Computed values

compound & symmetry & system & functional & remark & largest eigenvalue of κ$_{lat}$ (r2SCAN+U, phonon BTE, T = 100 K) [W/mK] & κ$_l$,avg (100 K, isotopically pure, BTE, r²SCAN+U) [W/mK] & a-axis lattice thermal conductivity κ$_{lat}$ at 100 K (r2SCAN+U, phonon BTE) [W/mK] & lattice thermal conductivity along the b axis at 100 K (BTE, r2SCAN+U) [W/mK] & lattice thermal conductivity along the c axis at 100 K (BTE, r2SCAN+U) [W/mK] \\
\hline
ordered W$_{0.5}$Mo$_{0.5}$O$_2$ & No. 65 & temperature: 100 & r²SCAN+U & without scattering by spins & 343.27 & 237.49 & 119.27 & 138.69 & 343.27 \\